{"formula": "ScAg₂Al₃", "sg": "P6/mmm", "xc": "OFR2", "density of states within about 0.4 eV of the Fermi level [states/eV per atom]": 0.320}